First-principles data

A (100) slab of Cl6K2LiSc [I4/m, No. 87] (film 6.9 angstroms in thickness) was studied in HSE, where its γ_surf equals 0.19 J m⁻².
Within HSEsol, Si5Sn3 [P-4m2, No. 115] is found to have a computed maximum bandgap in the neighbourhood of the Fermi energy of 0.627 eV and a computed energy of the lowest unoccupied state relative to the highest occupied state of 0.627 eV.
Within PBEsol+DMFT, Co6Pd [R-3m] is found to have a maximum long-time d-shell magnetic moment in the paramagnetic phase of 0.983 μB and a largest instantaneous d-shell moment m_inst of 1.682 μB.
Within HSE, the neutral Sn(In) defect (site 1 of 4) in Ag3Au5In6Sn2 [Pmm2, No. 25] (32-site supercell, all Δμ = 0 relative to the elemental phases) (remark: doubtful: it includes the strain energy of another functional's geometry) is found to have a ΔE_f of 0.10 eV.
The Sb(Mo) defect in MoSe2Te2V [P3m1, No. 156] (1 in every 4 substituted) was studied in PBEsol+DMFT, where its maximum long-time d-shell magnetic moment in the paramagnetic phase equals 0.794 μB and its largest instantaneous d-shell moment m_inst equals 1.997 μB.
Within r²SCAN, the Rh(Co) defect in B2Co2Hf [I4/mmm, No. 139] (25% Rh substitution) is found to have a lattice parameter along the a axis of 3.514 Å, a c-axis length of 8.512 Å, a mean dopant–neighbour distance over the 4 closest atoms of 2.161 Å and a change in cell volume per atom of 5.074 %.
The neutral Si(i) defect in FeSc2SiSn [C2/m, No. 12] (30-site supercell, all Δμ = 0 relative to the elemental phases) was studied in DFT-LDA (remark: doubtful: it includes the strain energy of another functional's geometry), where its ΔE_f equals 0.89 eV.
Within DFT-LDA, a (0001) film of CrAl3 (about 9 Å thick) is found to have a net magnetic moment μ of 0.36 μ_B/atom.
Within optPBE-vdW, Y3Sc3RhPb2 [P-62m] (remark: doubtful: the average over energy may be far from the value at the Fermi level itself, and can even change the other way) is found to have a near-Fermi-level density of states (DOS, window half-width ≈ 0.4 eV) of 1.188 states/eV per atom.
Within DD-r2SCANH, the Si(Te) defect in O2Te [P2_12_12_1, No. 19] (1 in every 8 substituted) is found to have a computed maximum bandgap in the neighbourhood of the Fermi energy of 4.853 eV and a computed energy of the lowest unoccupied state relative to the highest occupied state of 4.853 eV. In experiments on undoped O2Te (amorphous), the optical gap is 3.37 eV.
A (101) slab of AsCaFRh [P4/nmm, No. 129] (film 10.8 angstroms in thickness) was studied in r²SCAN, where its γ_surf equals 0.82 J m⁻².
Within MS1, a neutral Zn vacancy (site 4 of 5) in MgZn5S3Te3 [P3m1] (36-atom cell, from the pure elements) (remark: doubtful: it includes the strain energy of another functional's geometry) is found to have a ΔE_f of 2.08 eV.
Within MACE-MPA-0 (machine-learned potential), FeNi4Al [C2/m] is found to have a wavenumber of the lowest-lying optical phonon at the Brillouin zone centre (negative if imaginary) of 103.7 1/cm.
Within BEEF-vdW, GeSb2Ti5 [I4/mcm, No. 140] is found to have a computed band-gap energy of 0.00 eV.
A (110) slab of CrMn3V4 [P4/mmm, No. 123] (film 8.0 angstroms in thickness) was studied in HSE, where its near-Fermi-level density of states (DOS, window half-width ≈ 0.2 eV) equals 0.514 states/eV per atom.
Within HSE12, Ag2GeMgSe4 [I-4, No. 82] is found to have a computed maximum bandgap in the neighbourhood of the Fermi energy of 1.950 eV and a computed energy of the lowest unoccupied state relative to the highest occupied state of 1.950 eV.
A neutral Zn-on-Mg antisite in MgZnO2 [P-4m2] (32-atom cell) was studied in HISS, where its computed maximum bandgap in the neighbourhood of the Fermi energy equals 4.269 eV and its computed energy of the lowest unoccupied state relative to the highest occupied state equals 4.269 eV. In experiments on Mg0.5Zn0.5O (alloy), the band gap is 4.5 eV (film, metastable solid solution).
Within vdW-DF-C09, La3Y2Bi4Sb [Imm2] (remark: doubtful: it includes the strain energy of another functional's geometry) is found to have a formation enthalpy of -1.05 eV per atom.
Within GGA-PBEsol, AgIn3Sb2Te2 [P-4m2, No. 115] is found to have an isotropic shear modulus μ (Hill approximation) of 16.87 GPa, a Young's modulus E in the Hill approximation of 44.79 GPa, a C11 of 70.21 GPa, a C12 of 24.26 GPa and a C13 of 36.10 GPa.
Within r2SCAN+D3(BJ), HfZrVTeSe5 [P1] is found to have a net magnetic moment μ of 0.13 μ_B/atom.
Within HSE, SbAuF6 [P-1] is found to have a computed maximum bandgap in the neighbourhood of the Fermi energy of 2.890 eV and a computed energy of the lowest unoccupied state relative to the highest occupied state of 2.890 eV.
Within GGA-PBEsol, the (010) surface of BeZnTe2 [Pna21] (4.1 Å film) is found to have an electron affinity χ of 3.14 eV.
The Ag(Ti) defect in GaNTi2 [P6_3/mmc, No. 194] (1 in every 16 substituted) was studied in BEEF-vdW, where its near-Fermi-level density of states (DOS, window half-width ≈ 0.4 eV) equals 0.423 states/eV per atom.
A (10-10) slab of Br3NiRb [P6_3/mmc, No. 194] (film 18.8 angstroms in thickness) was studied in HISS (remark: not the ground state), where its ionization potential equals 6.67 eV.
The (001) surface of Mg5Rh6Cu [Immm] (6.5 Å film) was studied in WC, where its computed band-gap energy equals 0.00 eV.
Within DD-RSH-CAM, the Zn(W) defect in 2H-S2W (1 in every 8 substituted) is found to have a largest local spin magnetic moment μ_spin of 0.359 μB.
The Ga(B) defect in B2Ir2Sr [Fddd, No. 70] (1 in every 12 substituted) was studied in r²SCAN, where its ΔE_sub equals 0.91 eV.
A sheet of orthorhombic SiAs2 [Pbam] (1 layer) was studied in HISS, where its electron affinity χ equals 3.56 eV.
The Hf(Zr) defect (site 5 of 7) in C4N4TaZr7 [Pm, No. 6] (14.3% Hf substitution) was studied in optB86b-vdW, where its near-Fermi-level density of states (DOS, window half-width ≈ 0.4 eV) equals 0.316 states/eV per atom.
The (001) surface of HfSeTe [F-43m] (10.9 Å film) was studied in HISS, where its ionization potential equals 5.79 eV.
Within GGA-PBEsol, the neutral V(H) defect in HC2N3 [Cmc2_1, No. 36] (48-site supercell, all Δμ = 0 relative to the elemental phases) is found to have a ΔE_f of 2.45 eV.
A (10-11) slab of La2Pd6Zn [P-3m1, No. 164] (film 7.6 angstroms in thickness) was studied in r²SCAN, where its average nearest-neighbor distance ⟨d_NN⟩ equals 2.619 Å, its height difference between the highest and lowest nuclei in the film equals 6.621 Å and its shortest interatomic distance equals 2.478 Å.